First-principles data

1. a-In-Zn-O (cation ratio In:Zn = 2:1), O atom (bonded to 3 In and 1 Zn; 2.72 Å from the defect) at an O vacancy holding one H (charge +1; as H on metal; the missing O was bonded to 2 In and 2 Zn; nearest metals Zn at 1.8 Å, Zn at 2.0 Å, In at 2.1 Å, In at 3.0 Å and In at 3.7 Å): LAK on r2SCAN geometries (remark: such values missed their lab check; a learned potential made the glass; includes a lasting rearrangement of the glass) quadrupole coupling C_Q of ¹⁷O 2.75 MHz
2. a-In-Zn-O (cation ratio In:Zn = 1:1), O atom (bonded to 3 In at 2.09 to 2.17 Å), melt-quench model no. 5, without defects: LAK on r2SCAN geometries (remark: such values missed their lab check; a learned potential made the glass) quadrupole coupling C_Q of ¹⁷O -3.50 MHz
3. amorphous oxide with a metal composition of In:Ga:Zn = 1:2:1, O atom (bonded to 2 In and 1 Ga; 2.56 Å from the defect) at an O vacancy (charge 0; the missing O was bonded to 1 In and 2 Ga; nearest metals Ga at 1.5 Å, Ga at 1.6 Å, In at 2.3 Å, Zn at 2.9 Å and Zn at 2.9 Å): LAK on r2SCAN geometries (remark: such values missed their lab check; a learned potential made the glass) quadrupole coupling C_Q of ¹⁷O 6.47 MHz
4. amorphous In-Ga-Zn oxide (In:Ga:Zn = 2:3:1), O atom (bonded to 1 Ga and 2 Zn at 1.82 to 1.98 Å), defect-free, quenched sample 5: LAK on r2SCAN geometries (remark: such values missed their lab check; a learned potential made the glass) quadrupole coupling C_Q of ¹⁷O 5.03 MHz
5. amorphous oxide with a metal composition of In:Ga:Zn = 2:1:3, O atom (bonded to 2 In and 2 Zn; 2.78 Å from the defect) at an O vacancy holding two H (charge 0; as two H on metals; the missing O was bonded to 4 In; nearest metals In at 2.2 Å, In at 2.3 Å, In at 2.4 Å, In at 2.8 Å and Zn at 3.0 Å): r2SCAN (remark: such values missed their lab check; a learned potential made the glass) quadrupole coupling C_Q of ¹⁷O -2.75 MHz, field-gradient asymmetry η 0.17
6. a-In2O3, O atom (neighbours In at 2.07 Å (which has 5 O), In at 2.12 Å (6 O), In at 2.20 Å (5 O); 2.66 Å from the defect) at interstitial H (charge -1; as H on metal; nearest metals In at 1.8 Å, In at 2.0 Å, In at 2.9 Å, In at 3.1 Å and In at 3.1 Å): LAK on r2SCAN geometries (remark: such values missed their lab check; a learned potential made the glass; usually not the lowest form at this charge; includes a lasting rearrangement of the glass; the sign means little, as η is near 1) quadrupole coupling C_Q of ¹⁷O 2.65 MHz, field-gradient asymmetry η 0.99
7. amorphous phase of InGaZnO4 (3 K/ps quench), O atom (bonded to 3 In and 1 Ga; 3.97 Å from the defect) at interstitial H (charge -1; as H on metal; nearest metals In at 1.8 Å, Zn at 2.5 Å, Ga at 2.9 Å, In at 3.1 Å and Ga at 3.1 Å): r2SCAN (remark: such values missed their lab check; a learned potential made the glass; usually not the lowest form at this charge; includes a lasting rearrangement of the glass) quadrupole coupling C_Q of ¹⁷O 2.36 MHz, field-gradient asymmetry η 0.59
8. a-In-Ga-O (cation ratio In:Ga = 1:2), O atom (bonded to 1 In and 2 Ga; 3.09 Å from the defect) at an O vacancy with two H 3.5 and 4.1 Å away (charge 0; as two H on metals; the missing O was bonded to 1 In and 2 Ga; the metals nearest to the vacant site are Ga at 2.0 Å, In at 2.0 Å, Ga at 2.3 Å, In at 3.0 Å and In at 3.5 Å): HSE06 on r2SCAN geometries (remark: such values missed their lab check; a learned potential made the glass) quadrupole coupling C_Q of ¹⁷O 5.38 MHz
9. amorphous In-Ga-Zn oxide (In:Ga:Zn = 1:1:2), O atom (bonded to 3 In and 1 Zn; 3.17 Å from the defect) at an O vacancy (charge 0; the missing O was bonded to 2 In, 1 Ga and 1 Zn; nearest metals Ga at 1.6 Å, In at 1.9 Å, Zn at 2.3 Å, In at 2.7 Å and Ga at 3.0 Å): r2SCAN (remark: such values missed their lab check; a learned potential made the glass; includes a lasting rearrangement of the glass) quadrupole coupling C_Q of ¹⁷O 3.11 MHz, field-gradient asymmetry η 0.89
10. a-Ga-Zn-O (cation ratio Ga:Zn = 1:2), O atom (bonded to 1 Ga and 3 Zn; to 1 Ga and 2 Zn without the defect; 3.73 Å from the defect) at interstitial H (charge +1; as a hydroxyl; nearest metals Zn at 2.4 Å, Zn at 2.4 Å, Zn at 2.4 Å, Ga at 2.6 Å and Zn at 2.8 Å): HSE06 on r2SCAN geometries (remark: such values missed their lab check; a learned potential made the glass; includes a lasting rearrangement of the glass) quadrupole coupling C_Q of ¹⁷O -2.37 MHz
11. amorphous In-Ga-Zn oxide (In:Ga:Zn = 2:1:2), O atom (bonded to 2 In and 1 Ga; 3.39 Å from the defect) at interstitial H (charge -1; as a hydroxyl; nearest metals In at 2.6 Å, In at 2.6 Å, Zn at 2.8 Å, In at 2.9 Å and Zn at 3.1 Å): r2SCAN (remark: such values missed their lab check; a learned potential made the glass; it may ionize in a larger cell; metals trap two of the electrons, and in HSE06 such forms are almost never as stable as charge +1) quadrupole coupling C_Q of ¹⁷O 4.34 MHz, field-gradient asymmetry η 0.42
12. amorphous oxide with a metal composition of In:Ga:Zn = 3:2:1, O atom (bonded to 2 In and 1 Ga at 1.89 to 2.10 Å), melt-quench model no. 7, without defects: r2SCAN with semicore states (remark: such values missed their lab check; a learned potential made the glass) quadrupole coupling C_Q of ¹⁷O 3.63 MHz